Crystal, System, Functional, Remark, Hf-177 isotropic HFCC [MHz], ¹⁷⁷Hf anisotropic hyperfine parameter b (A∥ = a + 2b) [MHz]
ferroelectric orthorhombic HfO₂, "titanium–fluorine complex (TiHf–FO), charge 0, spin 1/2, on the O site with 3 Hf at a mean 2.10 Å, about C1 symmetry, nucleus: Hf with 7 O at 2.04 to 2.23 Å, 3.33 Å from the atom with the most spin", DD-PBE0 on HSE06 geometries, hardly checked against measurements for such a metal; the electron may be partly the host's own; the isotropic part lacks core polarization, 10.9, -0.24